Calculated properties

## monoclinic Sr₂ZnAl₆ (C2/m)
PET-MAD-S 1.6 (machine-learned potential) results
volume: 21.7 Å³ per atom

## hexagonal ScZrNi₄Al₂ (P-6m2)
HSE12s+SOC results
volume: 14.3 Å³ per atom

## monoclinic AlNbO₄ (P2/c)
OFR2 results
volume: 10.0 Å³ per atom

## tetragonal AgHg₂GaS₄ (I-42m), +2% equibiaxial strain in (001)
HISS+SOC results
volume: 23.5 Å³ per atom

## tetragonal Tl₂PtIBr₅ (I4mm)
DFT-PBEsol results
volume: 30.4 Å³ per atom

## monoclinic Ag₃Sb₁₁ (Cm)
DFT-PBEsol results
volume: 32.1 Å³ per atom

## Ba4SrAu2S8 (I4/mmm)
r²SCAN+D4 results
volume: 26.9 Å³ per atom

## orthorhombic Pd₂CuAl (Fmmm)
AM05 results
volume: 13.4 Å³ per atom

## PtCoO2 (R-3m)
DFT (r2SCAN) results
volume: 10.3 Å³ per atom

## orthorhombic Al₃SbSe₂ (Immm), 0.5 GPa
PET-OMat-S (machine-learned potential) results
volume: 21.4 Å³ per atom

## tetragonal CaMgSF₂ (P4mm)
DFT (r2SCAN) results
volume: 16.1 Å³ per atom

## rhombohedral Sc₂SbTe (R3m)
DFT (LDA) results
volume: 24.1 Å³ per atom